Calculated properties

HSE06-D3(BJ) on r2SCAN+rVV10 geometries gives a parallel heterobilayer of MgCl₂ on GaS with AbbA CaB stacking (sites lettered from the bottom, anions in capitals, strained to a common lattice) (remark: not checked against measurements; sensitive to the layer spacing, which this method didn't relax) an energy relative to AbbA BcA stacking of -0.91 meV per unit cell.
rev-vdW-DF2 predicts that HfSSe on GaSe with the Se plane at the interface (Se-Hf-S upward), AbbA CaB stacking (sites lettered from the bottom, anions in capitals, strained to a common lattice) (remark: not checked against measurements; sensitive to the choice of valence shells) has an energy relative to AbbA BcA stacking of 11.95 meV per unit cell and an interlayer spacing between the facing atomic planes of 3.206 Å.
HSE06-D3(BJ) on r2SCAN+rVV10 geometries predicts that a bilayer of PtSSe (S-Pt-Se from the bottom) on GaS in AbbA AbC stacking (sites lettered from the bottom, anions in capitals, strained to a common lattice) (remark: not checked against measurements; sensitive to the layer spacing, which this method didn't relax) has an energy relative to AbbA BcA stacking of 131.73 meV per unit cell.
rev-vdW-DF2 predicts that a bilayer of SnSSe (Se-Sn-S from the bottom) on GaSe in AbbA CaB stacking (sites lettered from the bottom, anions in capitals, strained to a common lattice) (remark: not checked against measurements; sensitive to the choice of valence shells) has an energy relative to AbbA BcA stacking of 3.25 meV per unit cell and an interlayer spacing between the facing atomic planes of 3.146 Å.